First-principles data

Ca$_2$RhIrSn$_4$ (Amm2) by r2SCAN → electrons per atom (filled shells, Rh 4d) 8.6, band centre from the Fermi level (filled shells, Rh 4d) -2.52 eV, electrons per atom (filled shells, Ir 5d) 8.3, band centre from the Fermi level (filled shells, Ir 5d) -2.68 eV, electrons per atom (filled shells, Sn 5s) 1.5, band centre from the Fermi level (filled shells, Sn 5s) -7.75 eV
olivine-type Mg$_2$SiSe$_4$ by r2SCAN → electrons per atom (filled shells, Si 3p) 2.3, electrons per atom (filled shells, Se 4p) 4.9, band centre from the valence band top (filled shells, Se 4p) -2.12 eV
NbNiSe$_2$ (P2$_1$/c) by r²SCAN+rVV10 → electrons per atom (filled shells, Ni 3d) 8.8, band centre from the Fermi level (filled shells, Ni 3d) -2.19 eV, electrons per atom (filled shells, Nb 4d) 4.2, band centre from the Fermi level (filled shells, Nb 4d) -3.19 eV, electrons per atom (filled shells, Se 4p) 4.4, band centre from the Fermi level (filled shells, Se 4p) -4.07 eV
La$_2$ScHfAs$_4$ (P2/m) by r2SCAN → electrons per atom (filled shells, As 4s) 1.5, band centre from the Fermi level (filled shells, As 4s) -10.86 eV, electrons per atom (filled shells, As 4p) 3.8, band centre from the Fermi level (filled shells, As 4p) -2.89 eV
La$_3$Pt$_8$Sn (R3m) by r2SCAN → electrons per atom (filled shells, Sn 5s) 1.5, band centre from the Fermi level (filled shells, Sn 5s) -7.26 eV, electrons per atom (filled shells, Sn 5p) 2.4, band centre from the Fermi level (filled shells, Sn 5p) -3.40 eV
Hf2AuGa3 (Cm) by r2SCAN → electrons per atom (filled shells, Ga 4p) 2.4, band centre from the Fermi level (filled shells, Ga 4p) -3.77 eV
Sn2VF8 (C2/m) by r²SCAN+U+rVV10 → electrons per atom (filled shells, Sn 5s) 1.8, band centre from the valence band top (filled shells, Sn 5s) -3.21 eV, electrons per atom (filled shells, Sn 5p) 0.8, band centre from the valence band top (filled shells, Sn 5p) -4.14 eV, electrons per atom (filled shells, V 3d) 2.7, band centre from the valence band top (filled shells, V 3d) -4.10 eV
Na$_2$AuInCl$_6$ (P1) by r²SCAN+rVV10 → electrons per atom (filled shells, Au 5d) 9.6, band centre from the valence band top (filled shells, Au 5d) -1.55 eV, electrons per atom (filled shells, In 5s) 0.8, band centre from the valence band top (filled shells, In 5s) -6.68 eV, electrons per atom (filled shells, In 5p) 1.4, electrons per atom (filled shells, Cl 3p) 5.5